Formula, Space group, System, Method, Remark, Result
AlCuAg (100), I4mm, thickness t = 4.7 Å, LDA, -, density of states within about 0.2 eV of the Fermi energy 0.314 states/eV per atom
GaIn4Sc5 (101), P4/mmm, thickness t = 9.4 Å, GGA-PBEsol, doubtful, density of states within about 0.2 eV of the Fermi energy 1.015 states/eV per atom
BiIn3Te4 (100), I4/mmm, thickness t = 12.5 Å, LDA, doubtful, density of states within about 0.2 eV of the Fermi energy 0.474 states/eV per atom
Ti2Te (110), I4/mmm, thickness t = 12.3 Å, mBEEF, -, density of states within about 0.2 eV of the Fermi energy 1.139 states/eV per atom
Ti2W, I4/mmm, "(110) surface, 11.3 Å film", v2-sregTM, -, density of states within about 0.2 eV of the Fermi energy 1.646 states/eV per atom
Cu5Ni (11-20), P-3m1, thickness t = 5.0 Å, HSE12s, -, density of states within about 0.2 eV of the Fermi energy 0.244 states/eV per atom; spin polarization ratio near the Fermi energy -2.90 %; largest atomic spin magnetic moment 1.029 Bohr magnetons
Pt4IrSc5 (110), P4/mmm, thickness t = 9.3 Å, r²SCAN, -, density of states within about 0.2 eV of the Fermi energy 0.432 states/eV per atom
CoTi2, -, "thin (001)-oriented layer, parent-cubic {100} orientation, with a thickness of about 10 Å", HSE12s, -, density of states within about 0.2 eV of the Fermi energy 0.315 states/eV per atom; spin polarization ratio near the Fermi energy 44.79 %; largest atomic spin magnetic moment 1.767 Bohr magnetons
Sr4RhAg, -, "(010) film, about 14 Å thick (on the ordered crystal's own axes), with Ba for the outermost Sr", HSE, -, density of states within about 0.2 eV of the Fermi energy 0.619 states/eV per atom
MgCu3Zn2, P63/mmc, "(10-10) surface, 7.2 Å film", optPBE-vdW, -, density of states within about 0.2 eV of the Fermi energy 0.307 states/eV per atom
Ta3Al2, P4/mbm, "(101) surface, 10.8 Å film", vdW-DF3-opt2, -, density of states within about 0.2 eV of the Fermi energy 0.545 states/eV per atom
Al4Ru5W, P4/mmm, -, GGA-PBEsol, -, density of states within about 0.2 eV of the Fermi energy 0.728 states/eV per atom; GH 111.8 GPa; polycrystalline Young's modulus (Hill) 289.5 GPa; c11 338.9 GPa; c12 167.8 GPa; c13 186.8 GPa
Ga2Co, I4/mmm, -, WC, -, density of states within about 0.2 eV of the Fermi energy 0.554 states/eV per atom
CuSr2 (010), Pnma, thickness t = 4.3 Å, r²SCAN, -, density of states within about 0.2 eV of the Fermi energy 0.739 states/eV per atom
Ti2GeN (11-20), R-3m, thickness t = 9.0 Å, vdW-DF2, -, density of states within about 0.2 eV of the Fermi energy 0.788 states/eV per atom
Al6Zn2Ni (10-10), P-62m, thickness t = 17.9 Å, r2SCAN+rVV10, "doubtful: the k-mesh, or the interpolation on it, may be too coarse", density of states within about 0.2 eV of the Fermi energy 0.285 states/eV per atom
Ni2WTiSi2 (010), P21/m, thickness t = 3.6 Å, GAM, -, density of states within about 0.2 eV of the Fermi energy 0.889 states/eV per atom
MoCrCN, P-3m1, -, r2SCAN+rVV10, -, density of states within about 0.2 eV of the Fermi energy 0.383 states/eV per atom
Co7Ga3, C2/m, "(100) surface, 11.3 Å film", optPBE-vdW, "doubtful: the cells may differ in a second way, such as a distortion that only some of them made, so their differences needn't come from the stated change", density of states within about 0.2 eV of the Fermi energy 1.034 states/eV per atom; spin polarization ratio near the Fermi energy -49.61 %; largest atomic spin magnetic moment 1.467 Bohr magnetons
CuPtZr4 (110), P4/mmm, thickness t = 4.6 Å, optB88-vdW, -, density of states within about 0.2 eV of the Fermi energy 1.288 states/eV per atom
Ag8Y (110), I4/mmm, thickness t = 12.4 Å, GGA-PBEsol, -, density of states within about 0.2 eV of the Fermi energy 0.474 states/eV per atom
AlMoWTi, F-43m, -, HSE, -, density of states within about 0.2 eV of the Fermi energy 0.902 states/eV per atom; average Fermi velocity 2.927 10⁵ m/s
K2NaCdF6, I4/m, "(100) surface, 9.0 Å film", r2SCAN+SOC, "doubtful: the average over energy may be far from the value at the Fermi level itself, and can even change the other way", density of states within about 0.2 eV of the Fermi energy 1.113 states/eV per atom
Sr2MgZn, R3m, "(11-20) surface, 7.1 Å film", WC, -, density of states within about 0.2 eV of the Fermi energy 0.853 states/eV per atom
In2Pt, -, "thin (101)-oriented layer, thickness ≈ 11 Å, Ga substituted for the outermost In", HSE12, doubtful, density of states within about 0.2 eV of the Fermi energy 0.358 states/eV per atom
WVAsP (010), Pmn21, thickness t = 11.4 Å, r2SCAN+D3(BJ)-ATM, -, density of states within about 0.2 eV of the Fermi energy 0.513 states/eV per atom
Nb2GaN, P63/mmc, -, HSEsol, -, density of states within about 0.2 eV of the Fermi energy 0.318 states/eV per atom
GaIn8Pt3 (111), Pm-3m, thickness t = 11.1 Å, rev-vdW-DF2, doubtful, density of states within about 0.2 eV of the Fermi energy 0.419 states/eV per atom
Mo4NbTi (100), Cmmm, thickness t = 8.9 Å, r²SCAN, -, density of states within about 0.2 eV of the Fermi energy 0.831 states/eV per atom
AlTaB (001), Cmcm, thickness t = 6.2 Å, r²SCAN, -, density of states within about 0.2 eV of the Fermi energy 0.361 states/eV per atom
ZnRu2W (110), P4/mmm, thickness t = 6.5 Å, HSE, -, density of states within about 0.2 eV of the Fermi energy 0.644 states/eV per atom
PtZr2Mg, -, "thin (110)-oriented layer, thickness ≈ 12 Å, Cd substituted for the outermost Mg", r²SCAN, -, density of states within about 0.2 eV of the Fermi energy 0.634 states/eV per atom